## CF₂ on the 2×1 reconstructed Si(100) surface terminated by one Cl per dimer atom, coverage 0.85 per nm², reacted: its C on 2 Si, inserted into a surface bond, and in the surface 1 Si-Si bond opened
ωB97M-V//r2SCAN+rVV10 results
remark: not checked against measurements; other products may be lower
reactive adsorption energy from the gas (negative if exothermic): -2.16 eV

## SiH3 adsorbed on bare α-Al2O3(0001), coverage 0.73 per nm², reacted: split into SiH2 (on O) and H (on Al), 1 Si-H bond opened
HSE06-D3//r2SCAN+rVV10 results
remark: not checked against measurements; other products may be lower
reactive adsorption energy from the gas (negative if exothermic): -1.72 eV

## MeSO3H adsorbed on Ru(0001), with a quarter layer of O in hcp hollows (2×2), coverage 0.99 per nm², reacted: split into CH3SO3 (on Ru) and H (on O), 1 O-H bond opened
vdW-DF2 results
remark: not checked against measurements; other products may be lower
reactive adsorption energy from the gas (negative if exothermic): -1.43 eV

## BCl3 adsorbed on Ge(100)-(2×1), with one OH and one H on each dimer, and every OH on the same side of the row, coverage 0.78 per nm², reacted: split into BOHCl2 (with OH from the surface, unbound) and Cl (on Ge), 1 B-Cl bond opened
RPBE-D3//r2SCAN+rVV10 results
remark: not checked against measurements; other products may be lower
reactive adsorption energy from the gas (negative if exothermic): -1.74 eV

## acetic acid adsorbed on bare Ta(110), coverage 0.81 per nm², reacted: split into C2H3O (on Ta) and OH (on Ta), 1 C-O bond opened
rev-vdW-DF2 results
remark: the same calculation in r2SCAN+rVV10 missed its lab check; other products may be lower
reactive adsorption energy from the gas (negative if exothermic): -4.23 eV

## N2O adsorbed on TiN(111), with a full layer of O in the places of the next N, and H on one O in three, coverage 1.08 per nm², reacted: split into N2 (unbound) and O (on Ti), 1 N-O bond opened
r2SCAN+rVV10 results
remark: not checked against measurements; an idealized termination; other products may be lower
reactive adsorption energy from the gas (negative if exothermic): -3.31 eV

## H₂O₂ on an initially clean (111) surface of CoSi₂, topmost layers Si-Co-Si, coverage 0.91 per nm², reacted: split into OH (on Si) and OH (on Co and Si), 1 O-O bond opened
vdW-DF2 results
remark: not checked against measurements; other products may be lower
reactive adsorption energy from the gas (negative if exothermic): -5.13 eV

## TaCl₅ adsorbate on a fluorinated wurtzite-type ZnO(10-10) slab, 11.9 F atoms/nm², coverage 0.75 per nm², reacted: split into TaCl4 (on F, O and Zn) and Cl (on Zn), 1 Ta-Cl bond opened
rev-vdW-DF2//r2SCAN+rVV10 results
remark: not checked against measurements; the surface is metastable, as it has a lower form; other products may be lower
reactive adsorption energy from the gas (negative if exothermic): -1.82 eV

## adsorbed CO₂ on amorphous SiO₂ at an OH coverage of 4.1 groups per nm², coverage 0.69 per nm², reacted: its C on 1 O, 1 of its O on 1 Si, inserted into a surface bond, and in the surface 1 Si-O bond opened
HSE06-D3//r2SCAN+rVV10 results
remark: the same calculation in r2SCAN+rVV10 missed its lab check; one small patch, and a learned potential made the glass; the surface is metastable, as it has a lower form; other products may be lower
reactive adsorption energy from the gas (negative if exothermic): -0.50 eV

## atomic F adsorbed on GaAs(110), with one OH on each top Ga and one H on each top As, coverage 0.74 per nm², reacted: HF (with H from the surface, unbound)
r2SCAN+rVV10 results
remark: not checked against measurements; the surface is metastable, as it has a lower form; other products may be lower
reactive adsorption energy from the gas (negative if exothermic): -3.66 eV

## H₂Se on unpassivated, bare Mo(110), coverage 0.89 per nm², reacted: split into Se (on Mo) and 2 × H (on Mo), 2 Se-H bonds opened
vdW-DF2 results
remark: the same calculation in r2SCAN+rVV10 missed its lab check; other products may be lower
reactive adsorption energy from the gas (negative if exothermic): -4.03 eV

## CF₂ on an initially clean, non-crystalline InGaZnO₄ surface, coverage 0.86 per nm², reacted: split into CF (on Ga and O) and F (on Ga and Zn), 1 C-F bond opened
HSE06-D3//r2SCAN+rVV10 results
remark: not checked against measurements; one small patch, and a learned potential made the glass; other products may be lower
reactive adsorption energy from the gas (negative if exothermic): -3.75 eV

## WOCl₄ adsorbed on the clean anatase TiO₂(101) surface, coverage 0.86 per nm², reacted: split into WOCl3 (on O and Ti) and Cl (on Ti), 1 W-Cl bond opened
rev-vdW-DF2//r2SCAN+rVV10 results
remark: not checked against measurements; other products may be lower
reactive adsorption energy from the gas (negative if exothermic): -1.43 eV

## SiI4 adsorbed on bare C54-TiSi2(001), coverage 0.64 per nm², reacted: split into Si (on Si and Ti) and 4 × I (on Ti), 4 I-Si bonds opened
rev-vdW-DF2 results
remark: not checked against measurements; the thin slab distorts; the surface is metastable, as it has a lower form; other products may be lower
reactive adsorption energy from the gas (negative if exothermic): -6.35 eV

## HCl adsorbed on bare W(110), coverage 0.88 per nm², reacted: split into Cl (on W) and H (on W), 1 Cl-H bond opened
r2SCAN+rVV10 results
remark: this method missed its lab check; other products may be lower
reactive adsorption energy from the gas (negative if exothermic): -3.04 eV

## Cl₂ on unpassivated, bare Ti(0001), coverage 0.84 per nm², reacted: split into 2 × Cl (on Ti), 1 Cl-Cl bond opened
vdW-DF2 results
remark: the same calculation in r2SCAN+rVV10 missed its lab check
reactive adsorption energy from the gas (negative if exothermic): -7.19 eV

## HCHO/β-Si₃N₄(0001) adsorption system with site densities of 6.0 per nm² for NH₂ and 6.0 per nm² for NH, coverage 0.67 per nm², reacted: CH4NO (with NH2 from the surface, on Si)
r2SCAN+rVV10 results
remark: not checked against measurements; other products may be lower
reactive adsorption energy from the gas (negative if exothermic): -1.31 eV

## InMe3 adsorbed on chlorinated monoclinic HfO2(-111), with 2.3 terminal Cl and 6.9 bridging Cl per nm², coverage 0.76 per nm², reacted: split into InCH3 (unbound) and C2H6 (unbound), 2 In-C bonds opened and 1 C-C bond formed
HSE06-D3//r2SCAN+rVV10 results
remark: not checked against measurements; other products may be lower
reactive adsorption energy from the gas (negative if exothermic): -0.91 eV

## XeF₂ adsorbed on bare θ-TaN(0001), ending in Ta, coverage 1.12 per nm², reacted: split into Xe (on Ta) and 2 × F (on Ta), 2 Xe-F bonds opened
rev-vdW-DF2 results
remark: the same calculation in r2SCAN+rVV10 missed its lab check; the surface is metastable, as it has a lower form
reactive adsorption energy from the gas (negative if exothermic): -8.41 eV

## atomic F adsorbed on hydroxylated rutile SnO2(110), with 4.7 terminal OH and 4.7 bridging OH per nm², coverage 0.78 per nm², reacted: HF (with H from the surface, unbound)
RPBE-D3//r2SCAN+rVV10 results
remark: not checked against measurements; depends on the slab's thickness; other products may be lower
reactive adsorption energy from the gas (negative if exothermic): -1.16 eV

## SiH3 adsorbed on bare Rh(111), coverage 1.01 per nm², reacted: split into SiH (on Rh) and 2 × H (on Rh), 2 Si-H bonds opened
vdW-DF2 results
remark: the same calculation in r2SCAN+rVV10 missed its lab check
reactive adsorption energy from the gas (negative if exothermic): -3.26 eV

## SiH₄ on unpassivated, bare Ir(111), coverage 0.98 per nm², reacted: split into SiH (on Ir) and 3 × H (on Ir), 3 Si-H bonds opened
rev-vdW-DF2 results
remark: the same calculation in r2SCAN+rVV10 missed its lab check
reactive adsorption energy from the gas (negative if exothermic): -3.13 eV

## AlMe2Cl adsorbed on GaN(10-10), with one F on each top Ga and one H on each top N, coverage 1.01 per nm², reacted: split into AlCH3FCl (with F from the surface, on F) and CH3 (on Ga), 1 Al-C bond opened
r2SCAN+rVV10 results
remark: not checked against measurements; counts from the monomer, though the vapour can be largely dimers; other products may be lower
reactive adsorption energy from the gas (negative if exothermic): -2.63 eV

## CF₂ on unpassivated NiSi(010) in Pnma notation (short axis = b), coverage 0.89 per nm², reacted: split into CF (on Ni and Si) and F (on Si), 1 C-F bond opened
r2SCAN+rVV10 results
remark: not checked against measurements; the thin slab distorts; the surface is metastable, as it has a lower form; other products may be lower
reactive adsorption energy from the gas (negative if exothermic): -4.42 eV

## ClF₃ on AlN(0001) with 75% of top Al sites capped by NH₂ and 25% by NH₃, coverage 1.00 per nm², reacted: split into F2Cl (unbound) and F (on H), 1 Cl-F bond opened
HSE06-D3//r2SCAN+rVV10 results
remark: not checked against measurements; the slab has an unscreened polarization field; other products may be lower
reactive adsorption energy from the gas (negative if exothermic): -3.67 eV

## MoO₂Cl₂ + clean bixbyite Y₂O₃(111) system, coverage 0.52 per nm², reacted: split into MoO2Cl (on O and Y) and Cl (on Y), 1 Mo-Cl bond opened
rev-vdW-DF2//r2SCAN+rVV10 results
remark: not checked against measurements; other products may be lower
reactive adsorption energy from the gas (negative if exothermic): -3.81 eV

## adsorption structure of HfCl₄ on bare, non-hydroxylated β-Ga₂O₃(010), coverage 0.73 per nm², reacted: split into HfCl3 (on Ga and O) and Cl (on Ga), 1 Hf-Cl bond opened
rev-vdW-DF2//r2SCAN+rVV10 results
remark: not checked against measurements; the surface is metastable, as it has a lower form; other products may be lower
reactive adsorption energy from the gas (negative if exothermic): -3.88 eV

## CF₃COOH adsorbed on the hydroxylated monoclinic ZrO₂ (-111) surface (4.5 bridging OH/nm²), coverage 0.75 per nm², reacted: split into C2O2F3 (on Zr) and H (on O), 1 O-H bond opened
ωB97M-V//r2SCAN+rVV10 results
remark: not checked against measurements; other products may be lower
reactive adsorption energy from the gas (negative if exothermic): -2.16 eV

## OH adsorption on diamond(100)-(2 × 1) with both dimer atoms each bearing one H, coverage 0.99 per nm², reacted: OH2 (with H from the surface, unbound)
rev-vdW-DF2//r2SCAN+rVV10 results
remark: not checked against measurements
reactive adsorption energy from the gas (negative if exothermic): -1.12 eV

## O₃ on unpassivated In₀.₅Ga₀.₅As(110), coverage 0.69 per nm², reacted: split into O2 (on As and Ga) and O (on As and Ga), 1 O-O bond opened
ωB97M-V//r2SCAN+rVV10 results
remark: the same calculation in r2SCAN+rVV10 missed its lab check; the alloy is an ordered stand-in; other products may be lower
reactive adsorption energy from the gas (negative if exothermic): -5.18 eV

## HexSH adsorbed on bare β-Mo2N(001), coverage 0.69 per nm², reacted: split into C6H13S (on Mo) and H (on Mo), 1 S-H bond opened
vdW-DF2 results
remark: the same calculation in r2SCAN+rVV10 missed its lab check; the surface is metastable, as it has a lower form; other products may be lower
reactive adsorption energy from the gas (negative if exothermic): -2.21 eV

## Si(nPr)(OMe)3 adsorbed on bare α-MoO3(010), coverage 0.77 per nm², reacted: split into SiC3H9O3 (on Mo and O) and C3H7O (with O from the surface, unbound), 1 Si-C bond opened
RPBE-D3//r2SCAN+rVV10 results
remark: not checked against measurements; other products may be lower
reactive adsorption energy from the gas (negative if exothermic): -0.63 eV